Computed values

Compound; Symmetry; Case; Theory; Remark; Substitution energy E_sub [eV]
TaW; P4/nmm, no. 129; niobium at the tantalum position, 1 in 16; r2SCAN; -; 0.07
Cr3Ni; Pm-3n, no. 223; platinum at the nickel position, 1 in 8; PBEsol; -; -0.30
D022 NbPd3; -; ruthenium at the palladium position (site 2 of 2), 1 in 27; rMS-RPBEl; doubtful: it includes the strain energy of another functional's geometry; 0.82
K2NaCuF6 elpasolite; -; mercury at the copper position, 1 in 4; r2SCAN; doubtful: it includes the strain energy of another functional's geometry; 3.11
Ge6SSe3Te2; P3m1, no. 156; bismuth at the tellurium position (site 2 of 2), 1 in 6; HSE06; doubtful: it includes the strain energy of another functional's geometry; 1.13
SrPtCu4; P-6m2, no. 187; nickel at the copper position (6-fold site), 1 in 24; SevenNet-0 (machine-learned potential); -; 0.13
La3Mn2Sb3O14; R-3m, no. 166; copper at the manganese position (8-fold site), 1 in 4; r2SCAN; -; 2.86
Zr2TiS3Se3; -; scandium at the zirconium position (next to 3 S and 3 Se) in a sheet, 1 in 6; PET-OMat-S (machine-learned potential); -; 0.13
Ba2Bi2O2Se3; C2/m, no. 12; germanium at the bismuth position, 1 in 6; PBEsol; -; 0.67
La9Al3O2; P-3m1; C substituting for O, 1 in 4; PBEsol; -; 5.24
ScIn4GaN6; P3, no. 143; lead at the indium position (site 1 of 2), 1 in 12; vdW-DF2; doubtful: it includes the strain energy of another functional's geometry; 1.76
NaCaVO4; Cmcm, no. 63; molybdenum at the vanadium position, 1 in 4; LDA; doubtful: it includes the strain energy of another functional's geometry; 3.55
famatinite Cu3SbS4; -; manganese at the antimony position, 1 in 4; PET-OMat-S (machine-learned potential); -; -0.90
thortveitite (Sc2Si2O7); -; arsenic at the silicon position, 1 in 8; PET-OMat-S (machine-learned potential); -; 6.12
TaAs; I41md, no. 109; cadmium at the tantalum position, 1 in 18; PBEsol; -; 3.38
ordered NbSe1.5Te0.5; P-6m2, no. 187; chlorine at the tellurium position, 1 in 6; HSE06+D3(BJ); doubtful: it includes the strain energy of another functional's geometry; -1.46